Calculated properties

Compound  System  Theory  Remark  Result
Pt(MeCp)Me3 adsorbed on bare Cu(111)  molecular adsorption, coverage 1.14 nm⁻²  r2SCAN+rVV10  -  shortest bond from adsorbate C to surface Cu 2.62 Å; largest change in Pt-C bond length on adsorption 0.032 Å; largest change in C-C bond length on adsorption 0.011 Å
4H-SiC  silicon–carbon divacancy (V$_{\mathrm{Si}}$–V$_{\mathrm{C}}$), 4H polytype, charge -1, spin 1/2, on the quasi-cubic site of C and the quasi-cubic site of Si, about Cs symmetry, nucleus: Si with 4 C at 1.80 to 1.92 Å, 4.84 Å from the atom with the most spin, mean of 2 alike  HSE06  -  net spin on the atom (in its Voronoi cell) 0.005 electrons; net d spin on the atom (in its PAW sphere) 0.003 electrons
the gas-phase reaction InH2(hmds) → InH + SiMe3(NHSiMe3)  hmds: bis(trimethylsilyl)amido  transition-state theory on ωB97M-V//PBE0-D3(BJ)  not checked against measurements  log10 of the high-pressure rate constant in s⁻¹ (200 °C) -8.8; log10 of the high-pressure rate constant in s⁻¹ (300 °C) -5.0; log10 of the high-pressure rate constant in s⁻¹ (400 °C) -2.2
clean AlN(10-10) slab  C atom (bonded to H and 2 C; one of 5 alike) of intact adsorbed aniline, at a coverage of 1.08/nm²  r2SCAN ΔSCF on r2SCAN+rVV10 geometries  its lab check passed, but had no case like this  core-level C 1s binding energy (from the vacuum level of the adsorbate-free surface, calibrated to one measured line) 290.33 eV